DFT results

Q: What does ωB97X-D3(BJ) give for the reactant complex of the gas-phase protolysis WH2Cp2 + HBr → WHCp2Br + H2 (singlet)?
A: The H–H distance (bond formed in the reaction) is 1.64 Å and the H–H Mayer bond order (bond formed in the reaction) is 0.04.

Q: What does ωB97X-D3(BJ) give for the gas-phase TS for protolytic formation of SiH₂BrN(CH₃)₂ from SiH₃N(CH₃)₂ and HBr with release of H₂ (singlet path)?
A: The forming H-H bond distance is 0.87 Å and the Mayer bond index of the incipient H–H bond is 0.53.